DFT results

formula, case, theory, remark, result
anatase-type TiO2 doped with 1 Ti-site Sc and 1 O-site F per 8 formula units, "lowest arrangement found, stress-free", r²SCAN+rVV10, this method missed its lab check; these methods wrongly put other TiO2 phases below rutile, relative energy (rutile = 0) 18.6 meV per formula unit
the reaction CH3* → CH2* + H* on Al/Co-terminated CoAl(110), -, harmonic transition-state theory on RPBE//rev-vdW-DF2, -, "log10 k_fwd (s⁻¹) at 200 °C 9.4; log10 k_fwd (s⁻¹) at 300 °C 10.1; log10 k_fwd (s⁻¹) at 400 °C 10.5; 300 °C reverse rate constant per site at unit coverages, log10(k/s⁻¹) 8.2"
the gas-phase dissociative electron attachment e⁻ + ZrCp2Cl2 → ZrCpCl2⁻ + Cp, -, B2GP-PLYP-D3(BJ)//ωB97X-D3(BJ), not checked against measurements; a ground state's spin is unsure, thermochemical threshold Eth(0 K) 3.13 eV
wurtzite-structure GaN with 12.5% cation-site occupancy by hafnium and 4.17% charge-compensating metal-site vacancies, "stress-free, one quasi-random Ga40Hf6N48 cell, uniform polarization reversal through the layered hexagonal structure", DFT-LDA, not checked against measurements, "energy barrier for polarization reversal 301.4 meV per formula unit; reaction energy of polarization switching, E_final − E_initial, without dopant rearrangement 0.5 meV per formula unit; spontaneous polarization Ps (half the switched charge along c) 123.4 μC/cm²"
clean monoclinic HfO2(-111) surface, "one impact of a neutral 25 eV H atom, incident along the normal, on a line that passes 0.80 Å from O 1.2 Å below the top and 1.59 Å from Hf 1.2 Å below the top, slab at 0 K, depths below the host's highest atom, negative above it", r²SCAN molecular dynamics, "one trajectory, not a mean", nearest-neighbor distance of the projectile at t = 0.1 fs 3.15 Å; nearest-neighbor distance of the projectile at t = 1 fs 2.76 Å; nearest-neighbor distance of the projectile at t = 1.9 fs 2.22 Å; nearest-neighbor distance of the projectile at t = 2.9 fs 1.65 Å; nearest-neighbor distance of the projectile at t = 3.8 fs 1.14 Å; nearest-neighbor distance of the projectile at t = 4.7 fs 0.83 Å
adsorbed AlH2(N(CH3)3) on Ru(0001), -, rev-vdW-DF2, this method missed its lab check, "reaction energy to form it from solid aluminum and gaseous CH4, NH3 and H2 -0.96 eV"
acid attack by aqueous H3O⁺ on the silicon nitride model cluster Si(NH2)(OH)2-NH2 with hydrolysis of its Si–N bond, "3 further explicit waters, etchant at 1 mol/L, an alternative to the lowest path found, associative path", ωB97M-V/SMD//B3LYP-D4, this method missed its lab check; ωB97M-V's Si-N barriers are far below those from measured etch rates, Gibbs free energy barrier at 25 °C (largest rise from the reactants or any preceding minimum) 29.2 kJ/mol
pre-reaction complex of the gas-phase ligand exchange Al(CH3)2Cl + AlI3 → Al(CH3)2I + AlClI2, singlet, ωB97X-D3(BJ), -, "S − S(separated reactants) at 298 K and 1 bar -186.9 J/(mol K); aluminum–aluminum distance for the additional bond joining the two reactants 2.80 Å; Al-Al Mayer index, additional bond between the reaction partners 0.17; C–Al bond length (additional bond between the reactants) 2.07 Å; C-Al Mayer bond order (extra bond between the reactants) 0.73; Hirshfeld charge of the first reactant fragment 0.00 e"
process Si2H6(g) + e⁻ → Si2H5(g) + H⁺(g) + 2e⁻, -, r²SCAN-D4//ωB97X-D3(BJ), not checked against measurements, thermochemical threshold Eth(0 K) 17.19 eV
NF⁺ formation from gas-phase FNO (e⁻ + FNO → NF⁺ + O + 2e⁻), -, ωB97M-V//ωB97X-D3(BJ), not checked against measurements, thermochemical threshold Eth(0 K) 17.97 eV
gaseous Sn(SiH3)2, name: bis(silyl)tin, ωB97M-V without VV10//ωB97X-D3(BJ), not checked against measurements, mean static electronic polarizability volume α′ 16.9 Å3
"one Ca atom on a perfect, vacancy-free 1H-MoTe2 ML sheet (freestanding)", -, rev-vdW-DF2 on r²SCAN+rVV10 geometries, not checked against measurements; assumes that the spin changes freely, "Eb for penetration through the sheet, from the landing site 2.00 eV"